First-principles data

When intermetallic ZrVMn (space group Amm2, #38) is calculated with r²SCAN, the n(Zr 4d) per atom summed over filled states is 3.2, the barycentre of the filled part of the Zr 4d band referenced to the Fermi energy is -1.52 eV, the n(V 3d) per atom summed over filled states is 3.9, the barycentre of the filled part of the V 3d band referenced to the Fermi energy is -1.35 eV, the n(Mn 3d) per atom summed over filled states is 5.7 and the barycentre of the filled part of the Mn 3d band referenced to the Fermi energy is -2.32 eV.

When intermetallic Mg₃TiZn₈ (space group P3m1, #156) is calculated with r²SCAN, the n(Ti 3d) per atom summed over filled states is 3.3, the barycentre of the filled part of the Ti 3d band referenced to the Fermi energy is -1.19 eV, the n(Zn 3d) per atom summed over filled states is 10 and the barycentre of the filled part of the Zn 3d band referenced to the Fermi energy is -7.79 eV.

When CsRbHgBr4 (space group P21/m) is calculated with r2SCAN+rVV10, the n(Br 4p) per atom summed over filled states is 5.6 and the VBM-referenced center of mass of the occupied Br 4p partial DOS is -1.24 eV.

When Sc2MnSn2 (space group C2/m) is calculated with r²SCAN, the n(Sc 3d) per atom summed over filled states is 1.9, the barycentre of the filled part of the Sc 3d band referenced to the Fermi energy is -1.75 eV, the n(Mn 3d) per atom summed over filled states is 5.6, the barycentre of the filled part of the Mn 3d band referenced to the Fermi energy is -3.28 eV, the n(Sn 5s) per atom summed over filled states is 1.4 and the barycentre of the filled part of the Sn 5s band referenced to the Fermi energy is -8.10 eV.

We ran r2SCAN+rVV10 on C12H12N4S2 (space group P21/c) and found that its n(C 2p) per atom summed over filled states is 2.7, its VBM-referenced center of mass of the occupied C 2p partial DOS is -5.32 eV, its n(H 1s) per atom summed over filled states is 0.7, its VBM-referenced center of mass of the occupied H 1s partial DOS is -6.01 eV, its n(N 2p) per atom summed over filled states is 3.6 and its VBM-referenced center of mass of the occupied N 2p partial DOS is -4.00 eV.

We ran r²SCAN on intermetallic La₅InAl₂ (space group I4/mcm, #140) and found that its n(La 5d) per atom summed over filled states is 2.1, its barycentre of the filled part of the La 5d band referenced to the Fermi energy is -1.15 eV, its n(La 4f) per atom summed over filled states is 0.1, its barycentre of the filled part of the La 4f band referenced to the Fermi energy is -0.67 eV, its n(In 5s) per atom summed over filled states is 1.2 and its barycentre of the filled part of the In 5s band referenced to the Fermi energy is -5.12 eV.

When Ag3Te2Se (space group Immm) is calculated with r²SCAN, the n(Ag 4d) per atom summed over filled states is 9.8, the barycentre of the filled part of the Ag 4d band referenced to the Fermi energy is -4.39 eV, the n(Te 5s) per atom summed over filled states is 1.9, the barycentre of the filled part of the Te 5s band referenced to the Fermi energy is -11.41 eV, the n(Te 5p) per atom summed over filled states is 4.5 and the barycentre of the filled part of the Te 5p band referenced to the Fermi energy is -2.85 eV.

When the holmium nickel antimonide Ho₅Ni₂Sb (space group I4/mcm, #140) is calculated with r²SCAN, the n(Sb 5p) per atom summed over filled states is 3.8 and the barycentre of the filled part of the Sb 5p band referenced to the Fermi energy is -3.21 eV.

We ran r2SCAN+rVV10 on AlGeTe3 (space group Cmc21) and found that its n(Te 5p) per atom summed over filled states is 4.2 and its barycentre of the filled part of the Te 5p band referenced to the Fermi energy is -2.42 eV.

When intermetallic Zn₃Al (space group Pmmm, #47) is calculated with r²SCAN, the n(Zn 3d) per atom summed over filled states is 10, the barycentre of the filled part of the Zn 3d band referenced to the Fermi energy is -7.92 eV, the n(Al 3p) per atom summed over filled states is 3.1 and the barycentre of the filled part of the Al 3p band referenced to the Fermi energy is -4.43 eV.

When Y4Rh9Ge5 (space group R-3m) is calculated with r²SCAN, the n(Ge 4p) per atom summed over filled states is 2.8 and the barycentre of the filled part of the Ge 4p band referenced to the Fermi energy is -4.12 eV.

When kalsilite (AlKO₄Si) (space group P6₃, #173) is calculated with r²SCAN, the n(K 3p) per atom summed over filled states is 6.0, the VBM-referenced center of mass of the occupied K 3p partial DOS is -11.35 eV, the n(Al 3p) per atom summed over filled states is 0.7, the VBM-referenced center of mass of the occupied Al 3p partial DOS is -3.57 eV, the n(Si 3p) per atom summed over filled states is 0.9 and the VBM-referenced center of mass of the occupied Si 3p partial DOS is -3.99 eV.